Simulation summary

r2SCAN + SOC run on orthorhombic Ti2Na2Si2O9 in No. 60 finished: valence spin splitting = 0.00 meV, valence spin splitting coefficient α = 0.00 eV Å, conduction spin splitting = 0.00 meV, conduction spin splitting coefficient α = 0.00 eV Å
r2SCAN + SOC run on tetragonal Ta2CeSr2N6 in No. 139 finished: valence spin splitting = 0.00 meV, valence spin splitting coefficient α = 0.00 eV Å, conduction spin splitting = 0.00 meV, conduction spin splitting coefficient α = 0.00 eV Å